Computed values

clean GaN(10-10), band of the antisymmetric Ga-N stretch of N bonded to three Ga and Mo (mixed with the Ga-N stretch of N bonded to three Ga and Mo; the 2nd highest in wavenumber of 3 such; one mode per cell) at the reacting site after the step MoO2Cl2 → MoO2Cl* + Cl*, simulation cell of 1.0 nm² by rev-vdW-DF2 (remark: the product may have lower forms) → harmonic vibrational frequency 525 1/cm
alpha-cristobalite SiO2 (101) surface carrying 4.9 × 10¹⁴ single silanols/cm², gain peak (mostly the O-H stretch of OH bonded to Si; the lower in wavenumber of 2 such) in the infrared difference spectrum (after less before, reacting groups only, field normal to the surface, 20 cm-1 line width) of the step O-SiMe3* + Al2Me6 → O-Al2Me5* + SiMe4 (earlier: SiMe3(NMe2) binds at O-H and loses NMe2 as HNMe2), simulation cell of 1.6 nm² by r²SCAN+rVV10 (remark: such values missed their lab check in r2SCAN+rVV10; the product may have lower forms) → harmonic vibrational frequency 3794 1/cm
monoclinic HfO2, silver at the hafnium position (AgHf), charge 0, spin 1/2, about C1 symmetry, nucleus: O with 3 Hf at 2.06 to 2.16 Å and 1 O at 2.36 Å, 2.36 Å from the atom with the most spin by r²SCAN on HSE06 geometries → electric quadrupole interaction constant eQV_zz/h of O-17 -2.81 MHz, local spin population from Voronoi analysis 0.202 electrons
4H-SiC in P63mc, As on Si's site next to Mg on Si's site, 4H polytype, charge +1, spin 1, on the hexagonal site of Si and the quasi-cubic site of Si, about Cs symmetry by r²SCAN on HSE06 geometries → net spin magnetization summed over all As sites 0.00 electrons, net spin magnetization summed over all C sites 1.86 electrons, net spin magnetization summed over all Mg sites 0.10 electrons, net spin magnetization summed over all Si sites 0.04 electrons
tetragonal SrTiO3 in I4/mcm, zinc at the titanium position (ZnTi), charge -1, spin 1/2, about C1 symmetry, nucleus: O with 2 Ti at 1.89 to 2.08 Å and 3 Sr at 2.70 to 2.79 Å, 5.1 Å from the atom with the most spin by r²SCAN on HSE06 geometries (remark: this charge is never the stable one; some of the distortion may be the host's own) → local spin population from Voronoi analysis 0.050 electrons
α-Al2O3 in R-3c, Be on Al's site, charge 0, C1 but nearly C3 symmetry, atom: the defect's Be, with 3 O as neighbours by DFT-r2SCAN (remark: a nearby empty level may soften the modes too much) → Einstein wavenumber ν̃_E in the stiffest direction with the remaining atoms held fixed 765 1/cm, middle principal Einstein frequency of the atom with the rest of the lattice held fixed 731 1/cm, ν̃_E (softest axis, all other atoms fixed) 381 1/cm
monoclinic ZrO2(010) between TiN(001) electrodes with 5.5 more O per nm², added O atom (bonded to 5 Ti at 2.07 to 2.31 Å; in the electrode's outer plane) at O on N's site (in the electrode's outer plane) in a stack by r²SCAN ΔSCF (remark: atoms' shifts narrowly missed their lab check; one small model of the interface; the oxide's binding energies are probably too high) → O 1s CEBE (zero at E_F, scale calibrated to one measured line) 530.53 eV
unmodified aluminum (111), ordered monolayer of the carboxylic acid C12H24O3 (R-COOH → RCOO* + ½ H2, R = 11-hydroxyundecyl), areal density 4.84 nm⁻², 1-molecule supercell by BEEF-vdW on rev-vdW-DF2 geometries (remark: this kind of calculation missed its lab check; such changes were mostly too negative; a thicker slab binds a little more weakly; its size may be too small, as electrons may leak into the layer) → ΔΦ -2.32 eV
Co(0001) (clean surface), surface Co atom (bonded to H and 9 Co; level with the adsorbate-free surface's top heavy atom; one of 2 alike) beside the adsorbed product of the step H2O → OH* + H* (H2O dissociates at a bond to H), areal coverage of 1.19 per square nanometer by r²SCAN on r²SCAN+rVV10 geometries (remark: the product may have lower forms) → Bader charge on Co in the ground state 0.07 e, Bader charge on Co in the core-hole state, including the charge of the hole -0.05 e, ground-state spin moment on the cobalt atom 1.84 μ_B, Co atomic spin moment (core-hole state) 0.49 μ_B
monoclinic (P21/c) ZrO2 with Ca on 3.12% of the cation sites and W on 3.12% of the cation sites, stress-free, one quasi-random Zr30CaWO64 cell by r²SCAN+rVV10 → crystal density 5.908 g cm⁻³, effective frequency of the polar lattice vibrations 343 1/cm
m-ZrO2, defect pair of germanium at the zirconium position and scandium at the zirconium position (GeZr–ScZr), charge 0, spin 1/2, about C1 symmetry, nucleus: Sc with 6 O at 2.05 to 2.28 Å, part of the defect, 2.85 Å from the atom with the most spin by r²SCAN on HSE06 geometries (remark: transition-metal guests' couplings missed their lab check; a lower, rearranged state exists) → isotropic ⁴⁵Sc hyperfine coupling constant A_iso 0.86 MHz, ⁴⁵Sc dipolar hyperfine coupling constant T (A_∥ = a_iso + 2T) 1.49 MHz
protonolysis reaction WOCl3F(g) + HF(g) → WOCl2F2(g) + HCl(g) by transition-state theory with Eckart tunneling on ωB97M-V//ωB97X-D3(BJ) (remark: this method missed its lab check on rates) → log10 rate constant (cm3 molecule-1 s-1, 100 °C, high-P limit) -16.4, log10 rate constant (cm3 molecule-1 s-1, 200 °C, high-P limit) -15.8, log10 rate constant (cm3 molecule-1 s-1, 300 °C, high-P limit) -15.3, log10 rate constant (cm3 molecule-1 s-1, 400 °C, high-P limit) -15.0
AlN, iron at the aluminum position (FeAl), charge -1, spin 2, about Cs symmetry, nucleus: Al with 4 N at 1.86 to 1.90 Å, 3.05 Å from the atom with the most spin by PBEsol on HSE06 geometries (remark: not a gapped ground state in this method; the isotropic part lacks core polarization) → ²⁷Al Fermi contact coupling A_iso 3.63 MHz, ²⁷Al anisotropic hyperfine constant b (A∥ = a + 2b) 0.71 MHz
2H-MoTe2:Br (P63/mmc, [Br] = 4.1×10²⁰ cm⁻³, 1.56% of Te sites), bulk, neutral dopants in a periodic supercell, pristine r2SCAN+rVV10 lattice constants, 3m site symmetry, SOC neglected by TASK on r²SCAN+rVV10 geometries (remark: not checked against measurements; another form is close in energy, and other methods may prefer it) → E_F − E_C (rigid-band approximation, undoped host at the same electron concentration) 0.061 eV, N(E_F) of the undoped host with rigid bands filled to the same electron concentration 1.2e+22 per eV per cm³
amorphous Ga-Zn oxide (Ga:Zn = 2:1), Ga atom (bonded to 4 O; to 5 O without the defect; 2.21 Å from the defect) at an O vacancy holding one H (charge +1; as H on metal; the missing O was bonded to 2 Ga and 2 Zn; nearest metals Ga at 2.2 Å, Zn at 2.4 Å, Ga at 2.4 Å, Zn at 2.6 Å and Ga at 3.5 Å) by LAK on r²SCAN geometries (remark: such values missed their lab check; a learned potential made the glass) → ⁷¹Ga NMR quadrupolar coupling parameter C_Q -17.4 MHz
Cu(cyclo[CH2CH2CHCHCH2CHCHCH]) adsorbed on Al/Cu-terminated θ-CuAl2(101) by r²SCAN+rVV10//rev-vdW-DF2 (remark: the same calculation in rev-vdW-DF2 missed its lab check) → formation energy relative to Cu(s), CH4(g) and H2(g) 8.65 eV
bare Cu2O(111), Cl atom (in Cl3Si; bonded to Si; one of 2 alike) of reacted SiCl4 (split into Cl3Si (on Cu and O) and Cl (on Cu)), coverage 0.81 per nm² by PBEsol ΔSCF on r²SCAN+rVV10 geometries (remark: not checked against measurements; another termination may be more stable; the surface is metastable, as it has a lower form; includes a rearrangement of the slab; other products may be lower; less sure, as electrons probably drifted into a level that the hole pulls down) → ΔBE(Cl 2p3/2) vs. Cl bonded to Si in SiCl4(g) -1.21 eV
β-ZrF4(100), ligand transfer F* + SiBr4 → Br* + SiFBr3, which hands Br to a top Zr atom (originally bonded to 6 F), 1.54 nm² cell by rev-vdW-DF2//r²SCAN+rVV10 (remark: not checked against measurements) → reactant adsorption energy before reaction (negative means binding) -0.35 eV, reaction energy before product desorption, relative to the separated reactants -0.38 eV, reaction energy from the separated reactants to the separated products, in the surface's lowest form found -0.20 eV
β-phase Si3N4 (0001) surface functionalized with OH at 6.0 groups/nm² and NH at 6.0 groups/nm², etch step (*N)2(*NH)SiF + HF(g) → (*N)(*NH)SiF2 + *NH (HF breaking the Si-N back bond (to *N), with a neighbouring group of the surface as the proton's relay), in-plane cell area of 1.50 nm² by HSE06-D3(BJ)//r²SCAN+rVV10 with a ωB97M-V cluster correction (remark: r2SCAN+rVV10 missed its lab check on barriers; a higher saddle may lie on the way; a lower path may exist; the surface is metastable, as it has a lower form) → forward barrier from the adsorbed state 2.25 eV, saddle-point energy relative to the separated-reactant asymptote 1.71 eV, activation energy of the reverse reaction 1.50 eV
zb-GaN:Li,Ta with Li on 12.5% and Ta on 12.5% of cation sites, relaxed lattice parameters and positions (zero stress), one Ga36Li6Ta6N48 SQS, no configurational averaging by DFT-r2SCAN (remark: not checked against measurements) → a-axis lattice constant 4.551 Å
rutile-phase TiO2 containing 1 La and 1 Sb in place of Ti atoms per 16 formula units, lowest-energy config. found, stress = 0, SG P1, ideal rutile axes, a ≤ b by DFT-PBEsol (remark: not checked against measurements; the rutile cell is partly reconstructed; the rutile cell can't hold a distortion that may lower it; undoped rutile TiO2 comes out much too soft; includes local shifts around the defects) → average polar shift of Ti in the a direction 0.067 Å, mean Ti polar displacement ⟨u_b⟩ 0.006 Å, mean Ti polar displacement along the c axis 0.036 Å
gaseous Si(NMe2)3, name: tris(dimethylamido)silicon by binary-encounter-Bethe (BEB) theory on G0W0 levels//ωB97X-D3(BJ) (remark: this method missed its lab check) → σ_max (total electron-impact ionization) 29.9 Å²
Al3Ti in I4/mmm, free-standing 1.06 nm diameter [001] nanowire, D022 structure, 48 atoms per repeat, as Al36Ti12 by RPBE on rescaled r²SCAN geometries (remark: this method missed its lab check on elements' work functions; partly reconstructed from the ideal cut) → work function 3.96 eV
amorphous oxide of In and Zn in the atomic ratio 1:1, O atom (neighbours Zn at 1.90 Å (which has 4 O), Zn at 1.97 Å (4 O), Zn at 2.01 Å (4 O), In at 2.07 Å (5 O); 2.3 Å from the defect) at an O vacancy (charge +2; the missing O was bonded to 2 In and 2 Zn; nearest metals In at 2.2 Å, Zn at 2.3 Å, Zn at 2.5 Å, In at 2.7 Å and Zn at 2.9 Å), broadening width 1 eV, energies corrected to reproduce the experimental peak in ZnO by r²SCAN with a full core hole (remark: not checked against measurements; a learned potential made the glass; includes a lasting rearrangement of the glass) → absolute height of the 1st of 3 peaks in the oxygen K-edge absorption spectrum 0.97 Mb, X-ray absorption cross-section σ at the 2nd of 3 O K-edge peaks 0.68 Mb, O K-edge absorption cross section at the 3rd of 3 peaks 0.39 Mb